| Compound | System | Theory | Remark | Optical charge-transition level from charge +1 to 0, relative to the 4H-SiC VBM [eV] | Franck-Condon shift in the final state of the +1 → 0 charge transition [eV] | Optical charge-transition level from charge 0 to +1, relative to the 4H-SiC VBM [eV] | Franck-Condon shift in the final state of the 0 → +1 charge transition [eV] | Total mass-weighted displacement, +1/0 [amu^½ Å] |
|---|---|---|---|---|---|---|---|---|
| near-interfacial interstitial H in a stack of nitrided SiO2 on the polar faces of 4H-SiC | 1.5 Å into the amorphous SiO2 from interface 1, the Si face, (0001), of 4H-SiC against nitrided SiO2, bonded to 1 C at charge +2, bonded to 1 C at charge -1 | HSE06 | one site in one model; includes a wider rearrangement of the stack; not converged with the cell's size; this method missed its lab check | 2.31 | 0.74 | 0.64 | 0.93 | 1.8 |